Q: What does GGA-PBEsol give for ordered Mg$_{0.5}$Cd$_{2.5}$Ga [Amm2]?
A: The average nearest-neighbor distance around Cd (CN = 12) is 3.091 Å.

Task: estimate the r²SCAN result for ordered Mg$_{0.5}$Cd$_{0.5}$Pt$_{2}$Ga [Cmmm].
Answer: average nearest-neighbor distance around Cd (CN = 12) 2.811 Å